{"formula": "Fe8Li3ZnGe4", "sg": "I4/mmm", "xc": "GGA-PBEsol", "near-Fermi-level density of states (DOS, window half-width ≈ 0.4 eV) [states/eV per atom]": 0.889, "spin polarisation near the Fermi level [%]": -50.77, "C11 [GPa]": 107.2, "C12 [GPa]": 114.9, "C13 [GPa]": 53.85, "C33 [GPa]": 170.6}